Computed values

reaction AlH3(N(CH3)3)* → AlH2(N(CH3)3)* + H* on Al-terminated Al3Ta(110) precovered with 7.2 Cl per nm², in-plane cell area 1.4 nm²
functional: harmonic transition-state theory on RPBE//rev-vdW-DF2
remark: the layer has a lower arrangement that the search missed; the surface itself rearranges; may include a further rebuilding of the surface; may be too fast, as any rise to the separated fragments isn't counted
log10 of the reactive sticking probability at 300 °C, assuming no blocking by the layer: -6.4